{"compound": "monoclinic In8P3As2Sb3", "space_group": "Pm", "system": "(100) biaxial strain, ε = -1.5%", "method": "SevenNet-0 (machine-learned potential)", "strain energy Es [meV per atom]": 2.824, "average of the two in-plane principal stresses (tension taken as positive) [GPa]": -0.997}
{"compound": "cubic gallium(III) antimonide", "system": "ε_[111] = +2%, uniaxial", "method": "DFT (PBEsol)", "strain energy Es [meV per atom]": 3.181, "uniaxial normal stress (compression negative) [GPa]": 1.815}
{"compound": "monoclinic SnCdCu2O4", "space_group": "C2/m", "system": "(001) biaxial strain, ε = -1.5%", "method": "DFT (PBEsol)", "strain energy Es [meV per atom]": 4.574, "average of the two in-plane principal stresses (tension taken as positive) [GPa]": -3.372}
{"compound": "Ga3AlN2P2", "space_group": "Cm", "system": "-2.4% uniaxial strain along [010]", "method": "PET-OMat-S (machine-learned potential)", "strain energy Es [meV per atom]": 5.134, "uniaxial normal stress (compression negative) [GPa]": -4.310}
{"compound": "tetragonal ordered Si0.5Ge0.25Sn0.25", "space_group": "P-4m2", "system": "(001) biaxial strain, ε = -1%", "method": "DFT-LDA", "strain energy Es [meV per atom]": 1.932, "average of the two in-plane principal stresses (tension taken as positive) [GPa]": -1.316}
{"compound": "triclinic ordered Si2.75Ge0.25N4", "space_group": "P1", "system": "ε_[001] = +1%, uniaxial", "method": "GFN1-xTB (tight binding)", "strain energy Es [meV per atom]": 0.832, "uniaxial normal stress (compression negative) [GPa]": 2.326}
{"compound": "ZrO2", "space_group": "Pca21", "system": "+2% biaxial strain in the (001) plane", "method": "r2SCAN meta-GGA", "remark": "doubtful", "strain energy Es [meV per atom]": 10.88}
{"compound": "trigonal ZnMg2O3", "space_group": "P-3m1", "system": "ε_[1-100] = +1.6%, uniaxial", "method": "DFT-LDA", "strain energy Es [meV per atom]": 1.998, "uniaxial normal stress (compression negative) [GPa]": 4.243}
{"compound": "orthorhombic ordered W0.5Mo0.5C", "space_group": "Pmm2", "system": "shear strain of +2.25% between the [100] and [010] directions", "method": "PET-OMat-S (machine-learned potential)", "strain energy Es [meV per atom]": 4.008, "τ_shear [GPa]": 5.287}
{"compound": "Na2LiSbO4", "space_group": "P-6m2", "system": "-0.5% biaxial strain in the (0001) plane", "method": "DFT (PBEsol)", "strain energy Es [meV per atom]": 0.472, "average of the two in-plane principal stresses (tension taken as positive) [GPa]": -0.963}
{"compound": "tetragonal NiCo3Si8", "space_group": "I4/mmm", "system": "+2.25% equibiaxial strain in (001), other strain components zero", "method": "SevenNet-l3i5 (machine-learned potential)", "strain energy Es [meV per atom]": 14.29, "average of the two in-plane principal stresses (tension taken as positive) [GPa]": 7.380}
{"compound": "orthorhombic AlGa2In2Sb5", "space_group": "Imm2", "system": "(001) biaxial strain, ε = +1.5%", "method": "PBE+D3(BJ)", "remark": "doubtful", "strain energy Es [meV per atom]": 2.949}